Within VASP (PBEsol, Makov-Payne), complex of a 4-fold coordinated vacancy with neighboring Nb and Mg atoms in HfO2 for Δμ(O) = −1.8 eV is found to have a trap depth of the first electron of 1.52 eV, an optical trap energy of the first electron of 2.45 eV and an effective electron correlation energy U of 0.496 eV.